Computed values

| compound | symmetry | system | theory | result |
|---|---|---|---|---|
| CdZn₅S₅Se | P3m1 | - | DFT (PBE) | bulk modulus 64 GPa |
| In3Ga4AlAs8 | Pm | +2% biaxial strain in the (001) plane, other dimensions held | PET-OMat-S (machine-learned potential) | energy relative to the unstrained cell 7.946 meV/atom; mean in-plane stress, positive in tension 2.370 GPa |